Task: estimate the HSE06 result for In3GaAl2As6 [Cm] (-1.2% biaxial strain in the (001) plane).
Answer: calculated smallest direct gap 1.277 eV, median energy of the optical transitions 4.804 eV, energy relative to the unstrained cell 3.286 meV/atom and mean in-plane stress, positive in tension -1.478 GPa